DFT results

Calculations on VWCo6 [P-6m2] with DFT (r2SCAN) yield an ωp of 2.73 eV, a Fermi-surface rms average of vF of 3.67 ×10⁵ m/s, a ρ·λ of 28.3 ×10⁻¹⁶ Ω m², an ωp,min of 2.55 eV, a Drude plasma energy (maximum over directions) of 3.04 eV and a product of resistivity and electron mean free path along the most favourable axis of 20.8 ×10⁻¹⁶ Ω m².

Calculations on ScZrAs2 [I41/amd] with DFT (r2SCAN) yield an ωp of 4.45 eV, a Fermi-surface rms average of vF of 6.13 ×10⁵ m/s, a ρ·λ of 16.4 ×10⁻¹⁶ Ω m², an ωp,min of 3.47 eV, a Drude plasma energy (maximum over directions) of 4.87 eV and a product of resistivity and electron mean free path along the most favourable axis of 14.2 ×10⁻¹⁶ Ω m².

Calculations on KB6 [Pm-3m] with DFT (r2SCAN) yield an ωp of 4.60 eV, a Fermi-surface rms average of vF of 7.39 ×10⁵ m/s and a ρ·λ of 17.5 ×10⁻¹⁶ Ω m².

Calculations on Ti3Rh2Si3 [Cmcm] with DFT (r2SCAN) yield an ωp of 2.98 eV, a Fermi-surface rms average of vF of 2.78 ×10⁵ m/s, a ρ·λ of 16.7 ×10⁻¹⁶ Ω m², an ωp,min of 2.88 eV, a Drude plasma energy (maximum over directions) of 3.05 eV and a product of resistivity and electron mean free path along the most favourable axis of 15.7 ×10⁻¹⁶ Ω m².

With DFT (r2SCAN), we obtain for Ti4Rh3Pd2 [C2/m] an ωp of 2.67 eV, a Fermi-surface rms average of vF of 2.77 ×10⁵ m/s, a ρ·λ of 21.4 ×10⁻¹⁶ Ω m², an ωp,min of 2.21 eV, a Drude plasma energy (maximum over directions) of 2.87 eV and a product of resistivity and electron mean free path along the most favourable axis of 18.3 ×10⁻¹⁶ Ω m².

Calculations on BaSr2Pd [Cmcm] with r2SCAN+rVV10 yield an ωp of 1.85 eV, a Fermi-surface rms average of vF of 3.29 ×10⁵ m/s, a ρ·λ of 50.7 ×10⁻¹⁶ Ω m², an ωp,min of 1.73 eV, a Drude plasma energy (maximum over directions) of 1.97 eV and a product of resistivity and electron mean free path along the most favourable axis of 44.8 ×10⁻¹⁶ Ω m².

With DFT (r2SCAN), we obtain for RbAm(NH2)3 [C2/c] an ωp of 0.94 eV, a Fermi-surface rms average of vF of 2.16 ×10⁵ m/s, a ρ·λ of 135 ×10⁻¹⁶ Ω m², an ωp,min of 0.74 eV, a Drude plasma energy (maximum over directions) of 1.15 eV and a product of resistivity and electron mean free path along the most favourable axis of 79.1 ×10⁻¹⁶ Ω m².

Calculations on ZrTa2Ga [Cmcm] with DFT (r2SCAN) yield an ωp of 4.35 eV, a Fermi-surface rms average of vF of 4.02 ×10⁵ m/s, a ρ·λ of 11.2 ×10⁻¹⁶ Ω m², an ωp,min of 2.54 eV, a Drude plasma energy (maximum over directions) of 5.53 eV and a product of resistivity and electron mean free path along the most favourable axis of 7.15 ×10⁻¹⁶ Ω m².

With DFT (r2SCAN), we obtain for K2RhN2 [P-3m1] an ωp of 4.60 eV, a Fermi-surface rms average of vF of 9.52 ×10⁵ m/s, a ρ·λ of 22.1 ×10⁻¹⁶ Ω m², an ωp,min of 0.61 eV, a Drude plasma energy (maximum over directions) of 7.93 eV and a product of resistivity and electron mean free path along the most favourable axis of 7.45 ×10⁻¹⁶ Ω m².

With r2SCAN+rVV10, we obtain for La2N [R-3m] an ωp of 1.95 eV, a Fermi-surface rms average of vF of 3.64 ×10⁵ m/s, a ρ·λ of 49.1 ×10⁻¹⁶ Ω m², an ωp,min of 1.64 eV, a Drude plasma energy (maximum over directions) of 2.08 eV and a product of resistivity and electron mean free path along the most favourable axis of 43.3 ×10⁻¹⁶ Ω m².

With DFT (r2SCAN), we obtain for Ca4AgAu2 [Cm] an ωp of 2.81 eV, a Fermi-surface rms average of vF of 3.98 ×10⁵ m/s, a ρ·λ of 26.6 ×10⁻¹⁶ Ω m², an ωp,min of 2.57 eV, a Drude plasma energy (maximum over directions) of 3.09 eV and a product of resistivity and electron mean free path along the most favourable axis of 22.9 ×10⁻¹⁶ Ω m².

With DFT (r2SCAN), we obtain for HoPd2Si [Pnma] an ωp of 2.46 eV, a Fermi-surface rms average of vF of 3.53 ×10⁵ m/s, a ρ·λ of 31.0 ×10⁻¹⁶ Ω m², an ωp,min of 1.95 eV, a Drude plasma energy (maximum over directions) of 2.97 eV and a product of resistivity and electron mean free path along the most favourable axis of 22.0 ×10⁻¹⁶ Ω m².